Simulation summary

Q: What does r2SCAN give for an O vacancy near the interface of amorphous Al2O3 on ZnO(11-20) (0.5 Å into the ZnO from interface 1, at a site bonded to 1 Al + 3 Zn) (remark: one site in one model; the same calculation in HSE06 missed its lab check)?
A: The defect transition level (+2/0) above E$_{V}$ of ZnO is 1.15 eV.